DFT results

DFT (LDA) predicts that CsCl [Pm-3m] (-4.5% biaxial strain in the (110) plane) has a computed energy gap of 4.72 eV. As measured, unstrained CsCl (Pm-3m) has a band gap of 8.3 eV.
B3LYP predicts that NaLiC2 [Imm2] (biaxially strained by +2% in the (010) plane) has a computed energy gap of 5.27 eV.
DFT-PBEsol gives CsBC7 [Amm2] a computed energy gap of 0.41 eV.
DFT-PBEsol gives rock-salt GaN [Fm-3m] a computed energy gap of 0.52 eV. When GaN (hexagonal, P63mc) is measured, the band gap is 3.4 eV.
HSE06@PBE predicts that PbSnOH2 [Pmmn] has a computed energy gap of 0.55 eV.
DFT-PBEsol predicts that Pb2Zn2S3Se [P3m1] has a computed energy gap of 0.74 eV.
WC gives CdMgSSe [P3m1] ((0001) biaxial strain, ε_∥ = +1.5%, ε_⊥ = 0) a computed energy gap of 1.39 eV.
DFT-PBEsol predicts that Sr2MnAlO6 [P4/mmm] (constrained to the Sr2MnFeO6 lattice) has a computed energy gap of 0.00 eV.